PET-OMat-S (machine-learned potential) gives InGaPBi (R3m) an elastic stiffness coefficient c44 of 19.20 GPa. PBE0@PBE gives the cadmium zinc telluride CdZn3Te4 (P3m1) a calculated energy gap of 2.51 eV.